Computed values

According to rSCAN, ordered ZnS0.5Se0.25Te0.25 [P4/mmm] has a density of electronic states g(E) within roughly 0.2 eV on either side of the Fermi level of 0.173 states/eV per atom.

According to DFT (PBEsol), Co7Au2 [P-31m] (on the lattice of Pd7Au2) has a density of electronic states g(E) within roughly 0.2 eV on either side of the Fermi level of 1.122 states/eV per atom, a spin polarization P close to the Fermi level of -70.30 % and a largest local magnetic moment (spin contribution) of 1.910 Bohr magnetons.